First-principles data

Formula & Symmetry & Case & Method & Result \\
\hline
NbAl5 & C2/c & Zn substituting for Al (next to 10 Al and 2 Nb), 1 in 30 & DFT (PBEsol) & density of states within about 0.4 eV of the Fermi energy 0.331 states/eV per atom \\
BaSrNb$_{2}$O$_{6}$ (barium strontium niobium oxide) & I4/mmm & indium on the niobium site (In$_\text{Nb}$), on 1 of 6 sublattice sites & r2SCAN meta-GGA & density of states within about 0.4 eV of the Fermi energy 0.192 states/eV per atom \\
Co3Cu & Pm-3m & - & RPBE & density of states within about 0.4 eV of the Fermi energy 1.144 states/eV per atom; spin polarization near the Fermi level -73.57 %; maximum site-projected spin moment 1.756 μ_B; mixing energy relative to Co and Cu in the Fm$\bar{3}$m structure 108.0 meV per atom \\
Hf$_{3}$TiNb$_{2}$N$_{6}$ (hafnium titanium niobium nitride) & C2/m & - & r2SCAN meta-GGA & density of states within about 0.4 eV of the Fermi energy 0.354 states/eV per atom \\
BiSb$_{3}$Te$_{6}$ & Cm & neutral native antimony interstitial (Sb$_\text{i}$), supercell size: 30 atoms & PBE+D3(BJ) & density of states within about 0.4 eV of the Fermi energy 0.281 states/eV per atom \\
Pt3CoSi4 & Cm & - & MS2 & density of states within about 0.4 eV of the Fermi energy 0.252 states/eV per atom \\
CoNiGe$_{2}$ (cobalt nickel germanide) & Pmc2$_{1}$ & lithium on the cobalt site (Li$_\text{Co}$), doped with 12.5% lithium & DFT (PBE) & density of states within about 0.4 eV of the Fermi energy 0.362 states/eV per atom \\
W$_{2}$V$_{2}$S$_{7}$Te & P3m1 & - & r2SCAN meta-GGA & density of states within about 0.4 eV of the Fermi energy 0.257 states/eV per atom; spin polarization near the Fermi level -33.87 %; maximum site-projected spin moment 0.925 μ_B \\